{"compound": "Cu2ZnGeSTe3", "space_group": "Amm2", "method": "optPBE-vdW", "density of states within about 0.4 eV of the Fermi level [states/eV per atom]": 0.362}
{"compound": "Nb4ZrC4", "space_group": "I4/m, No. 87", "method": "N12", "volume [Å³ per atom]": 12}
{"compound": "PbZnTe2", "space_group": "Amm2, No. 38", "method": "r2SCAN+rVV10", "volume [Å³ per atom]": 30}
{"compound": "Ti2CrN", "space_group": "P63/mmc, No. 194", "method": "optPBE-vdW", "density of states within about 0.2 eV of the Fermi level [states/eV per atom]": 0.856, "spin polarisation near the Fermi level [%]": -0.55, "largest spin moment on one atom [μB]": 2.175}
{"compound": "ordered Mg0.5Cd0.5Te0.25Se0.75", "space_group": "Pm, No. 6", "method": "WC", "remark": "doubtful: it includes the strain energy of another functional's geometry", "energy relative to the C2 order [meV/atom]": 0.530}
{"compound": "MoNbS4", "space_group": "Amm2", "method": "r2SCAN+D3(BJ)", "calculated band gap [eV]": 0.0}
{"compound": "MoPd3Si2", "space_group": "P4/mmm, No. 123", "method": "r2SCAN", "volume [Å³ per atom]": 14}
{"compound": "ordered Ta8CuAuAl0.5Ga1.5", "space_group": "I422, No. 97", "system": "at 1.5 GPa", "method": "PBEsol", "density of states within about 0.4 eV of the Fermi level [states/eV per atom]": 0.670}
{"compound": "hafnium germanate", "space_group": "Cmmm, No. 65", "system": "-1.2% biaxial strain in the (100) plane", "method": "r2SCAN", "onset of strong absorption (10 per μm) [eV]": 5.621, "reflectance at 589 nm [%]": 12.45, "refractive index at 589 nm": 2.090, "extinction coefficient at 589 nm": 0.000, "refractive index at 193 nm": 2.749, "extinction coefficient at 193 nm": 0.663}
{"compound": "ordered In0.75Ga0.25Se0.75S0.25", "space_group": "R3m, No. 160", "system": "+1.2% shear strain between [11-20] and [0001]", "method": "r2SCAN", "calculated band gap [eV]": 0.9}
{"compound": "bromoform (CHBr3)", "space_group": "P63, No. 173", "method": "LDA", "calculated smallest direct gap [eV]": 3.323}
{"compound": "Ru5CoAl4", "space_group": "P4/mmm, No. 123", "method": "PBEsol", "density of states within about 0.2 eV of the Fermi level [states/eV per atom]": 0.919, "spin polarisation near the Fermi level [%]": -2.99, "largest spin moment on one atom [μB]": 1.176}
{"compound": "LiAg2Cl3", "space_group": "Fmmm", "method": "MACE-MPA-0+D3(BJ) (machine-learned potential)", "volume [Å³ per atom]": 20}
{"compound": "Nb3W6Ta2Mo", "space_group": "Immm, No. 71", "system": "at 3 GPa", "method": "HSE06", "volume [Å³ per atom]": 16}
{"compound": "ordered Ta0.25Nb0.75W0.5Mo1.5", "space_group": "Immm, No. 71", "system": "at 3 GPa", "method": "SevenNet-0 (machine-learned potential)", "volume [Å³ per atom]": 16}
{"compound": "CoPtO4", "space_group": "I41md, No. 109", "system": "spins ferromagnetic", "method": "LDA", "net magnetic moment [μB per atom]": 0.3}